HfMo2 intermetallic in Fd-3m by r2SCAN + Boltzmann transport (remark: this method missed its lab check) → phonon-limited resistivity at 295 K 11.9 μΩ cm, phonon-limited resistivity at 373 K 15.5 μΩ cm, phonon-limited resistivity at 673 K 28.9 μΩ cm